First-principles data

Au4InSb3 (Cmmm), +1.5% biaxial strain in the (010) plane, other dimensions held / LDA / mean density of states in a window of roughly ±0.2 eV centred on EF: 0.462 states/eV per atom
trigonal PbMg₂F₆ (P-31m, No. 162) / mTASK / conduction-band effective mass: 1.22 m_0
Rh2Pt4In7Sn (Pm), +0.8% uniaxial strain along [100] / HSE06 / calculated energy band gap: 0.00 eV
tetragonal Zn₄CuCaBaGe₃ (P-4m2, No. 115) / PBEsol / mean density of states in a window of roughly ±0.4 eV centred on EF: 0.324 states/eV per atom
monoclinic Ni₃Pd₃Co₂ (Pm, No. 6) / PET-OMat-S (machine-learned potential) / formation energy from the elements: 0.03 eV per atom
tetragonal Cd₆ZnBa (P4/mmm, No. 123), -1% (110) biaxial strain / r²SCAN / strain perpendicular to the (110) plane: 1.324 %
NbSe₂Cl₂, ultrathin sheet, uniaxial strain εyy = +2%, y in-plane and ⊥ shortest lattice vector / HLE17 / conduction-band effective mass: 1.49 m_0
monoclinic SiMnSe₄ (C2/m, No. 12), (100) in-plane biaxial strain of +1%, no out-of-plane cell relaxation / HSE06 / calculated energy band gap: 0.00 eV
monoclinic Co₂Ta₂Hf₃ (C2/m, No. 12) / SevenNet-0 (machine-learned potential) / V/N: 17.6 Å³ per atom
1T-PtS₂ (P-3m1, No. 164) / rVV10 / direction-averaged hole mass mh (harmonic mean): 0.712 m_0
InGa3Al2N6 (C222) / LDA / conduction-band effective mass: 0.21 m_0
Zn2Si (Fm-3m) / TM / calculated energy band gap: 0.00 eV
rhombohedral SnNi₂PtSc₄ (R-3m, No. 166) / r²SCAN / V/N: 17.9 Å³ per atom
rhombohedral FeLu₂LiO₆ (R-3, No. 148), spiral magnetic structure, 120° turn angle / r²SCANh / magnetization M: 0.00 μB per atom
tetragonal Pt₆WNb (P4/mmm, No. 123) / rev-vdW-DF2 / mean density of states in a window of roughly ±0.2 eV centred on EF: 1.498 states/eV per atom
monoclinic Ni₂PtCo₃ (P2/m, No. 10), uniaxial [010] strain of +2.25%, laterally clamped / HSE06 / calculated energy band gap: 0.00 eV
orthorhombic Rb₃CsP₂Br₁₀ (Pmm2, No. 25), cell parameters taken from CsRb₃P₂Cl₁₀ / HSE06 / calculated Eg (direct): 3.279 eV / modulus of rigidity (Hill average): 9.25 GPa / E_VRH: 24.17 GPa / Poisson's ratio νH in the Hill approximation: 0.307 / aggregate compressional wave velocity VP: 2.888 km/s / transverse wave speed cT in a polycrystalline solid: 1.525 km/s
rhombohedral PbZrMg₂O₆ (R3, No. 146), cell parameters taken from Mg₂ZrSnO₆ / PBEsol / modulus of rigidity (Hill average): 76.65 GPa / E_VRH: 198.9 GPa / elastic stiffness c11: 288.2 GPa / elastic stiffness c12: 139.7 GPa / elastic stiffness c13: 104.1 GPa
tetragonal InFe₂Ti (P4/mmm, No. 123) / PBEsol / magnetization M: 0.19 μB per atom
monoclinic CuNi₂Co₃ (C2/m, No. 12) / vdW-DF-cx (remark: doubtful: it includes the strain energy of another functional's geometry) / formation energy from the elements: 0.04 eV per atom
C9H5N (P-1), at 1 GPa / HSE06+D3(BJ) / calculated energy band gap: 3.74 eV
tetragonal Hg₂SiS₄ (I-42m, No. 121) / r²SCAN+D4 / V/N: 24.4 Å³ per atom
cubic Mn₂La (Fd-3m, No. 227) / PBEsol (remark: not the ground state; without LO-TO splitting) / highest optical phonon frequency at Γ: 191 cm-1
BaGeAs2O8 (C2/m), +1.6% biaxial strain in the (001) plane / LAK / V/N: 14.6 Å³ per atom
tetragonal ZnAg₂SiTe₄ (I-4, No. 82) / PBEsol (remark: without LO-TO splitting) / highest optical phonon frequency at Γ: 334 cm-1
CaBe2Ge2-type Co₂UP₂ / r²SCAN / elastic stiffness c13: 127.9 GPa / elastic stiffness c33: 343.3 GPa / elastic stiffness c44: 111.5 GPa / highest spin moment of any atom: 1.615 Bohr magnetons / Poisson's ratio νH in the Hill approximation: 0.287 / aggregate compressional wave velocity VP: 5.584 km/s
triclinic PbCaSrBaSe₄ (P-1, No. 2), ordered, space group P-1 / r²SCAN / V/N: 30.8 Å³ per atom
cubic LaMg₂Sr (Fm-3m, No. 225) / HSE06 / calculated energy band gap: 0.00 eV
hexagonal Cu₂Pt₃Ba (P6/mmm, No. 191), uniaxially strained by -2.4% along [0001] / r²SCAN+SOC / calculated energy band gap: 0.00 eV
trigonal Pt₄SnS₃Se₇ (P3m1, No. 156) / r²SCAN+D3(BJ) / lattice parameter a: 3.691 Å / c-axis lattice parameter: 26.94 Å / density ρ: 8.088 g cm⁻³ / nearest-neighbor distance averaged over all atoms: 2.508 Å
FeNi9Zn2 (P4/mmm), -1% biaxial strain in the (001) plane / PBEsol / calculated energy band gap: 0.00 eV
Hg5CrNi2O8 (P4/mmm) / LDA (remark: doubtful: it includes the strain energy of another functional's geometry) / formation energy from the elements: -0.42 eV per atom